Simulation summary

With r²SCAN, we obtain for an ordered alloy with Zn substituting for 1 of 16 Cu atoms in Cu [Fm$\bar{3}$m, #225] (neutral Cu15Zn cell of symmetry Im-3m, in tension along [110], other stresses relaxed) a transverse strain (perpendicular to the load and to [001], at 1% tensile strain) of 0.2 %, a transverse strain (perpendicular to the load and to [001], at 2.5% tensile strain) of 0.4 %, a transverse strain (perpendicular to the load and to [001], at 5% tensile strain) of 0.9 %, a transverse strain (perpendicular to the load and to [001], at 6.2% tensile strain) of 1.3 %, a transverse strain (perpendicular to the load and to [001], at 7.5% tensile strain) of 1.7 % and a transverse strain (perpendicular to the load and to [001], at 8.1% tensile strain) of 1.9 %. Calculations on a Si vacancy with added 3 H near the interface of amorphous SiO2 on amorphous InGaZnO4 (1.8 Å into the amorphous SiO2 from interface 1) with HSE06 (remark: one site in one model; a metastable level; includes a wider rearrangement of the stack; an unsure charge correction; this method missed its lab check) yield a transition level above valence band of amorphous InGaZnO4 (0/-1) of 1.31 eV. With PBEsol on HSE06 geometries, we obtain for interstitial H (charge 0; spin moment 1 μB; 0.3 Å into the Si from the interface; nearest its centre are H at 0.0 Å, N at 1.0 Å and Si at 2.3 Å) in a stack of Si3N4 on Si(001) (remark: atoms' shifts narrowly missed their lab check; one small model of the interface; the H stays a proton, with its electrons on the stack's own atoms) an initial-state N 1s binding-energy shift caused by the defect (one atom 3.3 Å from the defect's centre) of -0.15 eV, an initial-state Si 2p binding-energy shift caused by the defect (one atom 3.4 Å from the defect's centre) of 0.00 eV and an initial-state Si 2p binding-energy shift caused by the defect (one atom 3.5 Å from the defect's centre) of 0.03 eV. With r2SCAN on r2SCAN+rVV10 geometries, we obtain for a C atom (in CH3; bonded to 3 H, and to Ru of the surface) of the adsorbed product of the step InMe3 → InMe2* + Me* on Ru(0001), with a quarter layer of O in hcp hollows (2×2) (coverage 0.99 per nm²) (remark: the product may have lower forms) a Bader charge of C (ground state) of -0.30 e, a Bader charge of C (with the core hole, counting its charge) of -1.14 e and an adsorbate's gain of Bader electrons with the core hole (which overstates the charge transfer) of 0.60. With r2SCAN+rVV10//rev-vdW-DF2, we obtain for the Al(CH$_3$)$_2$Cl* → Al(CH$_3$)$_2$* + Cl* step on Al-terminated RuAl(100) at a CH$_3$ precoverage of 6.5 nm⁻² (1.07 nm² cell) (remark: the same calculation in rev-vdW-DF2 missed its lab check on clean surfaces' barriers; the saddle has no imaginary mode on a rigid slab; the layer rearranges into a higher form than its reference, and a lower one may exist) an energy of the transition state relative to the gas-phase reactant of 0.35 eV. Calculations on the manganese–vacancy complex ($\mathrm{Mn_{Ga}}$–$\mathrm{Va_{Ga}}$) in wurtzite GaN [P6$_3$mc, #186] (charge -2, spin 3/2, about Cs symmetry, nucleus: Ga with 4 N at 1.92 to 1.96 Å, 3.17 Å from the atom with the most spin, mean of 2 alike) with DD-PBE0 on HSE06 geometries (remark: may be spin-contaminated) yield a quadrupole coupling eQVzz/h of ⁶⁹Ga of 15.2 MHz and a net spin on the atom (in its Voronoi cell) of 0.014 electrons. With HSE06, we obtain for the vacancy–hydrogen complex ($\mathrm{Va_{Ge}}$–$\mathrm{H_{i}}$) in alpha-Ge (at the measured lattice, charge 0, spin 1/2, about Cs symmetry, nucleus: H with 1 Ge at 1.54 Å, part of the defect, 2.75 Å from the atom with the most spin) (remark: probably depends on the cell's size; sensitive to the k-mesh; rough, as it's sensitive to the k-mesh) an isotropic ¹H hyperfine coupling a of -1.20 MHz and an axial ¹H hyperfine coupling b (A∥ = a + 2b) of 2.40 MHz. Calculations on an oxygen vacancy in a stack of (001)-oriented monoclinic HfO$_2$ between two Ti$_3$AlC(001) electrodes (9.3 Å from the electrode's outer plane at interface 2, in the monoclinic HfO2, at a site bonded to 4 Hf, 7.5×10¹³ per cm²) with HSE06 (remark: one site in one model; includes a false magnetism of the electrode) yield a charge state at the electrode's Fermi level of 0.00 e, a number of Bader electrons that the electrode gains from the defect of 0.00 and a shortest distance across the vacancy, Hf-Hf of 3.41 Å. Calculations on S on C's site at the Lomer edge dislocation in C [Fd-3m] (Burgers vector 1/2⟨110⟩, line along ⟨110⟩, glide plane (001), core structure: 5/7 ring, one defect per 10.1 Å of line) with HSE06 on r2SCAN geometries (remark: not checked against measurements; the crystal between the cell's cores is strongly sheared) yield a transition level above the bulk valence band (+1/0, in the bulk) of 3.65 eV and a transition level above the bulk valence band (0/-1, in the bulk) of 5.23 eV. With LAK on r2SCAN geometries, we obtain for an O atom (bonded to 2 In and 1 Ga at 1.84 to 2.06 Å) in amorphous In-Ga-Zn oxide (In:Ga:Zn = 4:1:1) (defect-free, quenched sample 6) (remark: such values missed their lab check; a learned potential made the glass) a quadrupole coupling C_Q of ¹⁷O of 4.90 MHz. Calculations on an O atom (neighbours Ga at 1.80 Å (which has 4 O), Ga at 1.84 Å (4 O), Ga at 2.10 Å (5 O); 2.5 Å from the defect) at an O vacancy (charge 0; the missing O was bonded to 4 Ga; nearest metals Ga at 1.2 Å, Ga at 1.7 Å, Ga at 2.2 Å, Ga at 2.5 Å and Ga at 3.5 Å) in amorphous form of Ga$_2$O$_3$ (1 eV broadening, energy scale calibrated to ZnO's measured peak) with r2SCAN with a full core hole (remark: not checked against measurements; a learned potential made the glass) yield a peak cross-section of the O K-edge absorption (1st of 4 peaks) of 1.36 Mb, a peak cross-section of the O K-edge absorption (2nd of 4 peaks) of 0.75 Mb, a peak cross-section of the O K-edge absorption (3rd of 4 peaks) of 0.51 Mb and a peak cross-section of the O K-edge absorption (4th of 4 peaks) of 0.43 Mb. With ωB97M-V//ωB97X-D3(BJ), we obtain for Al(N(CH$_3$)$_2$)3 + CH$_3$ → Al(CH$_3$NCH$_2$)(N(CH$_3$)$_2$)2 + CH$_4$ (gas-phase abstraction) (remark: this method missed its lab check on activation energies) an activation enthalpy at 298 K (from separated reactants, doublet path) of 34.0 kJ/mol.